Task: estimate the PBEsol result for zinc-blende-type ZnO alloyed with Sc, with cation-site fractions of 12.5% Sc and 6.25% compensating vacancies (no applied stress, one SQS realization with cell contents Zn39Sc6O48).
Answer: lattice constant a 4.540 Å

Task: estimate the PBE0-D3(BJ)//ωB97X-D3(BJ) result for the gas-phase silylation reaction W(CH3)6 + Si2H6 → W(SiH3)(CH3)5 + SiH3CH3 (remark: not checked against measurements).
Answer: reaction enthalpy at 298 K -58.1 kJ/mol

Q: What does r²SCAN give for vacancy-mediated migration of Bi in TiC (space group Fm-3m) (substituting for C, as a complex with a vacant C site) (remark: this method missed its lab check)?
A: The activation energy of diffusion at a fixed vacancy concentration is 3.02 eV.

Q: What does r2SCAN ΔSCF on r2SCAN+rVV10 geometries give for a Cl atom (in ClP; bonded to P) of the adsorbed product of the step O-H* + O-PCl2* → (O)2PCl* + HCl (earlier: PCl3 binds at O-H and loses Cl as HCl) on non-crystalline SiO2 carrying 4.1 OH per nm² of surface (θ = 0.69 nm⁻²) (remark: not checked against measurements; one small patch, and a learned potential made the glass; the surface is metastable, as it has a lower form; the product may have lower forms)?
A: The core-level Cl 2p3/2 binding-energy shift (relative to Cl bonded to P in gaseous PCl3) is -1.02 eV, the initial-state part of the Cl 2p3/2 shift (relative to Cl bonded to P in gaseous PCl3) is -0.28 eV and the final-state (screening) part of the Cl 2p3/2 shift (relative to Cl bonded to P in gaseous PCl3) is -0.74 eV.

Q: What does ωB97M-V/C-PCM//B3LYP-D4 give for wet-chemical Si-Ge bond oxidation in SiGe (SiH3-GeH3 cluster) by aqueous H2O2 containing NH3 (3 more explicit waters, c(etchant) = 1 mol/L, etchant preassembled, oxidation in multiple steps) (remark: this method missed its lab check)?
A: The Gibbs energy of the reactant complex relative to the separated reactants (25 °C) is 37.1 kJ/mol, the Gibbs energy of the first transition state relative to the separated reactants (Si-O forms, 25 °C) is 62.7 kJ/mol, the Gibbs energy of the intermediate relative to the separated reactants (adduct, 25 °C) is 57.3 kJ/mol, the Gibbs energy of the second transition state relative to the separated reactants (Ge-O forms, Si-Ge breaks, O-O breaks and H transfer, 25 °C) is 83.7 kJ/mol and the Gibbs energy of the product complex relative to the separated reactants (25 °C) is -390.0 kJ/mol.

Task: estimate the ωB97M-V//ωB97X-D3(BJ) result for gaseous MoCl2I2 (remark: the singlet is spin-contaminated, so the true gap may be twice this).
Answer: energy of the singlet relative to the triplet 33.6 kJ/mol

Q: What does PBEsol on r2SCAN+rVV10 geometries give for an orthorhombic (Pca2_1) Hf0.5Zr0.5O2(001) ferroelectric capacitor with Mo(110) electrodes at zero bias (8 cation planes thick, ordered alloy, bcc Mo strained to fit the film, abrupt single-domain model, polarization counted from cubic fluorite, with Ta in place of the metal of the electrode's first plane at its top interface, at the bottom electrode) (remark: the same calculation in r2SCAN+rVV10 missed its lab check; includes any change in the interface's bonding)?
A: The change in the electron barrier on polarization switching (pointing away from the electrode minus toward it) is 0.04 eV.

Task: estimate the PBE0-D3(BJ)/SMD//B3LYP-D4 with no outer waters and a literature proton hydration energy result for the aqueous half-reaction [WF5(H2O)] + e⁻ ⇌ [WF5(H2O)]⁻ (remark: the same calculation in ωB97M-V/SMD missed its lab check; the method's mean absolute error on like measurements is 0.38 V).
Answer: standard reduction potential vs SHE -0.19 V